Formula & Method & Remark & Result \\
\hline
Ge–Si–As–Se glass (11.5 at.% Ge, 10 at.% Si, 24 at.% As and 54.5 at.% Se) & hybrid DFT (HSE06) & a learned potential made the glass & computed electronic gap not counting tail states 2.28 eV \\
Si-Al-O-N glass (cation ratio Si:Al = 67:33, N/(N+O) = 0.3) & r2SCAN with HSE06's shift & a learned potential made the glass & computed optical band gap E$_g$ from the Tauc plot 5.33 eV; refractive index at 633 nm 1.697 \\
Sn–Sb–Te–S glass (5 at.% Sn, 12 at.% Sb, 38 at.% Te and 45 at.% S) & DFT (r2SCAN) & a learned potential made the glass & dielectric constant κ (static) 24.9 \\
amorphous Si70Al20Ca10 oxide & r2SCAN with HSE06's shift & a learned potential made the glass & computed optical band gap E$_g$ from the Tauc plot 7.10 eV; refractive index at 633 nm 1.517 \\
amorphous As24Ge11.5S41.3Se23.2 & r2SCAN+D3 & a learned potential made the glass & computed electronic gap not counting tail states 2.08 eV \\
LaAlHfO$_x$ glass (La:Al:Hf = 50:31:19) & r2SCAN with HSE06's shift & a learned potential made the glass & computed optical band gap E$_g$ from the Tauc plot 5.54 eV; refractive index at 633 nm 1.956 \\
ZnSiInWO$_x$ glass (Zn:Si:In:W = 49:30:11:10) & r2SCAN with HSE06's shift & a learned potential made the glass & computed optical band gap E$_g$ from the Tauc plot 4.15 eV; refractive index at 633 nm 1.807 \\
Si$_{0.493}$N$_{0.507}$:H glass (27 at.% H, 2.754 g/cc) & r2SCAN with HSE06's shift & a learned potential made the glass; this method failed a lab check: refractive index & refractive index at 633 nm 2.169 \\
MgSiO$_x$ glass (Mg:Si = 61:39) & hybrid DFT (HSE06) & a learned potential made the glass & computed E$_g$ (with band tails) 5.24 eV \\
Y-Si-Al-O-N glass (cation ratio Y:Si:Al = 36:35:29, N/(N+O) = 0.2) & DFT (r2SCAN) & a learned potential made the glass & ΔE$_f$ -2.889 eV atom⁻¹ \\
amorphous Si85B15 oxide & DFT (r2SCAN) & a learned potential made the glass & dielectric constant κ (static) 3.58 \\
Sb–Te–Se glass (15 at.% Sb, 49 at.% Te and 36 at.% Se) & r2SCAN+rVV10 & a learned potential made the glass & volumetric mass density 5.441 g/cm3; Young modulus 19.2 GPa; average coordination number 2.37; mean bond distance 2.715 Å; energy of formation 0.0154 eV atom⁻¹ \\
non-crystalline 50.9ZnO·15.6Ga$_2$O$_3$·23.1SnO$_2$·10.4SiO$_2$ & DFT (r2SCAN) & a learned potential made the glass & dielectric constant κ (static) 12.7 \\
amorphous B60C35N5 at 2.503 g/cm³ & r2SCAN+rVV10 & a learned potential made the glass & Young modulus 346 GPa; average coordination number 4.30; mean bond distance 1.654 Å; energy of formation 0.211 eV atom⁻¹; pressure -0.73 GPa \\
Si-Al-B-O-N glass (cation ratio Si:Al:B = 52:31:17, N/(N+O) = 0.52) & r2SCAN with HSE06's shift & a learned potential made the glass & computed optical band gap E$_g$ from the Tauc plot 5.06 eV; refractive index at 633 nm 1.811 \\
AlLaSiTaO$_x$ glass (Al:La:Si:Ta = 40.5:36:16.5:7) & a learned potential & - & volumetric mass density 4.671 g/cm3; atomic number density 71.30 atoms/nm³; mean cationic coordination number 5.412 \\
amorphous Ge50P11Sb8S31 & r2SCAN with HSE06's shift & a learned potential made the glass; this method failed a lab check: Tauc gap, between like materials & computed optical band gap E$_g$ from the Tauc plot 0.370 eV \\
hafnium silicon oxide glass (Hf$_{0.58}$Si$_{0.42}$O$_2$) & DFT (r2SCAN) & a learned potential made the glass & dielectric constant κ (static) 10.9 \\
Si$_{0.533}$N$_{0.467}$:H glass (25 at.% H, 2.564 g/cc) & r2SCAN+rVV10 & a learned potential made the glass & Young modulus 161 GPa; mean bond distance 1.814 Å; energy of formation -0.619 eV atom⁻¹; pressure 3.1 GPa \\
AlLaTaO$_x$ glass (Al:La:Ta = 35:35:30) & DFT (r2SCAN) & a learned potential made the glass & ΔE$_f$ -3.33 eV atom⁻¹ \\
amorphous Nb77Si23 oxide & r2SCAN with HSE06's shift & a learned potential made the glass & computed optical band gap E$_g$ from the Tauc plot 4.26 eV; refractive index at 633 nm 1.984 \\
Sb–Se–S glass (50 at.% Sb, 27 at.% Se and 23 at.% S) & DFT (r2SCAN) & a learned potential made the glass & dielectric constant κ (static) 25.6 \\
zirconium titanium oxide glass (Zr$_{0.57}$Ti$_{0.43}$O$_2$) & r2SCAN with HSE06's shift & a learned potential made the glass & computed optical band gap E$_g$ from the Tauc plot 4.20 eV; refractive index at 633 nm 2.325 \\
tantalum lanthanum oxide glass (La/(Ta+La) = 0.24) & DFT (r2SCAN) & a learned potential made the glass & dielectric constant κ (static) 21.1 \\
LaScHfO$_x$ glass (La:Sc:Hf = 45:45:10) & DFT (r2SCAN) & a learned potential made the glass & dielectric constant κ (static) 24.8 \\
SbTe glass (atomic ratio Sb:Te = 60:40) & r2SCAN with HSE06's shift & a learned potential made the glass & refractive index at 1550 nm 5.549 \\
Si-B-O-N glass (cation ratio Si:B = 69:31, N/(N+O) = 0.45) & r2SCAN with HSE06's shift & a learned potential made the glass & computed optical band gap E$_g$ from the Tauc plot 5.22 eV; refractive index at 633 nm 1.706 \\
SnGeInO$_x$ glass (Sn:Ge:In = 62:30:8) & r2SCAN with HSE06's shift & a learned potential made the glass & computed optical band gap E$_g$ from the Tauc plot 2.50 eV; refractive index at 633 nm 2.005 \\
SiBC glass (atomic ratio Si:B:C = 35:30:35, 2.308 g/cc) & r2SCAN with HSE06's shift & a learned potential made the glass; this method failed a lab check: refractive index & refractive index at 633 nm 3.169 \\
Si-Al-O-N glass (cation ratio Si:Al = 52:48, N/(N+O) = 0.3) & r2SCAN+rVV10 & a learned potential made the glass & volumetric mass density 2.903 g/cm3; Young modulus 146 GPa; mean cationic coordination number ⟨CN⟩ 4.16; mean bond distance 1.753 Å; energy of formation -2.45 eV atom⁻¹ \\
Ge–As–S glass (15 at.% Ge, 25 at.% As and 60 at.% S) & hybrid DFT (HSE06) & a learned potential made the glass & computed electronic gap not counting tail states 2.96 eV \\
amorphous As27Ge18Si10Te45 & hybrid DFT (HSE06) & a learned potential made the glass & computed electronic gap not counting tail states 1.35 eV \\